Calculated properties

bare RuAl(110) surface, surface Ru atom (bonded to 6 Al and 4 Ru, and to Cl of the adsorbate; 0.1 Å above the adsorbate-free surface's top heavy atom; one of 2 alike) beside reacted AlMeCl2 (split into CH3AlCl (on Ru) and Cl (on Al and Ru)), at a coverage of 1.00/nm²
functional: PBEsol ΔSCF on r2SCAN+rVV10 geometries
remark: its lab check passed, but had no case like this; its calibration, in a metal, may not carry over; other products may be lower
binding energy of the Ru 3d5/2 photoemission line (zero at the Fermi level, calibrated using one measured line): 278.65 eV

surface reaction AlH(Me-amd)(ads) → AlH(ads) + Me-amd(ads) on Al/Sc-terminated Al3Sc(111), Me-amd: N,N'-dimethylacetamidinate
functional: harmonic transition-state theory on optB88-vdW//rev-vdW-DF2
remark: the same calculation in rev-vdW-DF2 missed its lab check on barriers; DFT didn't follow the whole path
log10(k1/s⁻¹), forward step, T = 200 °C: 5.3
log10(k1/s⁻¹), forward step, T = 300 °C: 6.3
log10(k1/s⁻¹), forward step, T = 400 °C: 7.1
base-10 logarithm of the per-site reverse rate constant in s⁻¹ at 300 °C and unit coverages: 9.5